First-principles data

electron-impact ion-pair formation from gas-phase Ni(CO)(PF₃) yielding Ni(CO)⁺ and PF₃⁻ | B2GP-PLYP-D3(BJ)//ωB97X-D3(BJ) (remark: not checked against measurements; the double hybrid and the other functionals disagree) | minimum energy thermochemically required for the reaction at 0 K 10.78 eV
gas-phase ion-pair formation e⁻ + ZnCl(dmae) → ZnCl⁻ + dmae⁺ (rearranged) + e⁻, dmae: 2-dimethylaminoethoxo | B2GP-PLYP-D3(BJ)//ωB97X-D3(BJ) (remark: not checked against measurements) | minimum energy thermochemically required for the reaction at 0 K 7.00 eV
the gas-phase ion-pair formation e⁻ + InMe3(NMe3) → InMe3⁻ + NMe3⁺ + e⁻ | ωB97M-V//ωB97X-D3(BJ) (remark: not checked against measurements) | minimum energy thermochemically required for the reaction at 0 K 8.36 eV
gas-phase dissociative electron attachment e⁻ + AlMe2Ph → AlMePh⁻ + CH3 | CCSD(T)//ωB97X-D3(BJ) (remark: not checked against measurements) | minimum energy thermochemically required for the reaction at 0 K 2.35 eV
the gas-phase dissociative ionization e⁻ + GaMe2(tBu) → GaMe2 + tBu⁺ + 2 e⁻ | ωB97M-V//ωB97X-D3(BJ) (remark: not checked against measurements) | minimum energy thermochemically required for the reaction at 0 K 9.34 eV
gas-phase ion-pair formation e⁻ + Al(CH2SiMe3)Cl2 → Al(CH2SiMe3)Cl⁺ (rearranged) + Cl⁻ + e⁻ | ωB97M-V//ωB97X-D3(BJ) (remark: not checked against measurements) | minimum energy thermochemically required for the reaction at 0 K 7.74 eV
electron-attachment-induced fragmentation of vapor-phase CF₂CFCF₂ into CF₂CFCF⁻ and neutral F, parent molecule: pentafluoroallyl radical | PBE0-D3(BJ)//ωB97X-D3(BJ) (remark: not checked against measurements) | minimum energy thermochemically required for the reaction at 0 K 3.00 eV
gas-phase reaction e + B(O)H → BO + H⁺ + 2e | ωB97M-V//ωB97X-D3(BJ) (remark: not checked against measurements) | minimum energy thermochemically required for the reaction at 0 K 18.31 eV
gas-phase dissociative ionization e⁻ + Si(OMe)3(OtBu) → Si(OMe)2(OtBu)⁺ + OCH3 + 2 e⁻ | ωB97M-V//ωB97X-D3(BJ) (remark: not checked against measurements) | minimum energy thermochemically required for the reaction at 0 K 11.06 eV
the gas-phase dissociative electron attachment e⁻ + MoCl4(OMe) → MoCl3(OMe)⁻ + Cl | PBE0-D3(BJ)//ωB97X-D3(BJ) (remark: not checked against measurements) | minimum energy thermochemically required for the reaction at 0 K 0.10 eV
gas-phase ion-pair formation e⁻ + SiMe(SH) → SiMe⁺ + SH⁻ + e⁻ | r2SCAN-D4//ωB97X-D3(BJ) (remark: not checked against measurements) | minimum energy thermochemically required for the reaction at 0 K 8.72 eV
electron-attachment-induced fragmentation of vapor-phase H₂S into SH⁻ and neutral H | ωB97M-V//ωB97X-D3(BJ) (remark: not checked against measurements) | minimum energy thermochemically required for the reaction at 0 K 1.59 eV
gas-phase dissociative electron attachment e⁻ + SnH3Ph → SnH2Ph + H⁻ | CCSD(T)//ωB97X-D3(BJ) (remark: not checked against measurements) | minimum energy thermochemically required for the reaction at 0 K 2.47 eV
the gas-phase dissociative electron attachment e⁻ + TaClBr2 → TaBr2⁻ + Cl | ωB97M-V//ωB97X-D3(BJ) (remark: not checked against measurements; a ground state's spin is unsure) | minimum energy thermochemically required for the reaction at 0 K 2.92 eV
gas-phase dissociative electron attachment e⁻ + AuCl(PMe3) → Au(PMe3)⁻ (as loosely held pieces) + Cl | PBE0-D3(BJ)//ωB97X-D3(BJ) (remark: not checked against measurements) | minimum energy thermochemically required for the reaction at 0 K 3.57 eV
gas-phase reaction e + SiF₃Cl → SiF₃ + Cl⁺ + 2e | r2SCAN-D4//ωB97X-D3(BJ) (remark: not checked against measurements) | minimum energy thermochemically required for the reaction at 0 K 17.95 eV
gas-phase ion-pair formation e⁻ + Se(iPr) → Se⁻ + iPr⁺ + e⁻ | B2GP-PLYP-D3(BJ)//ωB97X-D3(BJ) (remark: not checked against measurements) | minimum energy thermochemically required for the reaction at 0 K 7.90 eV
the gas-phase dissociative electron attachment e⁻ + C2HF → C2H + F⁻, parent molecule: fluoroacetylene | PBE0-D3(BJ)//ωB97X-D3(BJ) (remark: not checked against measurements) | minimum energy thermochemically required for the reaction at 0 K 2.43 eV
the gas-phase dissociative ionization e⁻ + MoHCl4 → MoHCl3 + Cl⁺ + 2 e⁻ | r2SCAN-D4//ωB97X-D3(BJ) (remark: not checked against measurements) | minimum energy thermochemically required for the reaction at 0 K 15.55 eV
gas-phase dissociative ionization e⁻ + MoCl5(NHMe2) → MoCl4(NHMe2) + Cl⁺ + 2 e⁻ | ωB97M-V//ωB97X-D3(BJ) (remark: not checked against measurements) | minimum energy thermochemically required for the reaction at 0 K 14.58 eV
the gas-phase dissociative ionization e⁻ + Zn(SiH3) → Zn + SiH3⁺ + 2 e⁻ | PBE0-D3(BJ)//ωB97X-D3(BJ) (remark: not checked against measurements) | minimum energy thermochemically required for the reaction at 0 K 8.90 eV
ion-pair production in the gas phase (e + CF₃CHFCHF₂ → CF₃CHFCHF⁺ + F⁻ + e), parent molecule: 1,1,1,2,3,3-hexafluoropropane | PBE0-D3(BJ)//ωB97X-D3(BJ) (remark: not checked against measurements) | minimum energy thermochemically required for the reaction at 0 K 10.61 eV
gas-phase ion-pair formation e⁻ + WF5(NHMe) → WF5⁻ + NHMe⁺ (rearranged) + e⁻ | r2SCAN-D4//ωB97X-D3(BJ) (remark: not checked against measurements) | minimum energy thermochemically required for the reaction at 0 K 7.50 eV
ionizing electron collision that splits a free SeO molecule to give O + Se⁺ + 2e | PBE0-D3(BJ)//ωB97X-D3(BJ) (remark: not checked against measurements) | minimum energy thermochemically required for the reaction at 0 K 14.11 eV